Q: What does r²SCAN give for MnIrSi in Pnma?
A: The volume is 14.2 Å³/atom.

Q: What does r²SCAN give for Cd4BeO5 in #36?
A: The volume is 12.6 Å³/atom.

Q: What does r2SCAN+U give for CoRu2O4 in #227?
A: The volume is 11.0 Å³/atom.

Q: What does r²SCAN give for CrNiSi2 in #62?
A: The volume is 12.5 Å³/atom.

Q: What does r²SCAN give for BaMn3S4 in #40?
A: The volume is 24.4 Å³/atom.

Task: estimate the r2SCAN+rVV10 result for HgThMoSe6 in #1.
Answer: volume 27.4 Å³/atom

Q: What does r²SCAN give for YAu3P2 in C2/m?
A: The volume is 20.8 Å³/atom.

Q: What does r²SCAN give for Cu2RuO3 in #52?
A: The volume is 10.8 Å³/atom.

Task: estimate the r2SCAN+rVV10 result for Bi2Ni2S5 in C2/m.
Answer: volume 20.7 Å³/atom

Task: estimate the r²SCAN result for Sc3RhB2 in #62.
Answer: volume 15.8 Å³/atom

Q: What does r²SCAN give for WGa in Cmce?
A: The volume is 17.3 Å³/atom.

Q: What does r2SCAN+U give for Na2AgCoF7 in #15?
A: The volume is 13.4 Å³/atom.

Q: What does r²SCAN give for Sr3WCr2MnCu2 in #164 (without spin polarization)?
A: The volume is 24.9 Å³/atom.

Q: What does r2SCAN+rVV10 give for LaBi3O6 in #2?
A: The volume is 17.9 Å³/atom.

Task: estimate the r²SCAN result for Nb7C2 in P-1 (no spin).
Answer: volume 15.5 Å³/atom

Q: What does r²SCAN give for LiMnOs3 in #2?
A: The volume is 14.9 Å³/atom.

Task: estimate the r2SCAN+rVV10 result for MgSb2S4 in #55.
Answer: volume 26.8 Å³/atom

Q: What does r2SCAN+rVV10 give for CuGaGeP3 in #3?
A: The volume is 18.6 Å³/atom.

Task: estimate the HSE06 result for Ba3Sc4O9 in #148.
Answer: volume 14.3 Å³/atom

Q: What does r²SCAN give for Ba2CuCoN2 in #14?
A: The volume is 20.6 Å³/atom.

Q: What does SCAN give for SbSiTe3 in #148?
A: The volume is 33.4 Å³/atom.

Q: What does r2SCAN+rVV10 give for AuGaTiS4 in #2?
A: The volume is 23.1 Å³/atom.

Task: estimate the r²SCAN result for Ni3Pd5 in P4/mmm.
Answer: volume 13.4 Å³/atom

Task: estimate the r²SCAN result for MnPdAl in #194.
Answer: volume 14.8 Å³/atom